Task: estimate the AM05 result for Au2Cu3 in I4/mmm (at 12 GPa).
Answer: calculated energy band gap 0.00 eV

Task: estimate the HSE06 result for Ga3AlP2Sb2 in R3m.
Answer: calculated energy band gap 0.29 eV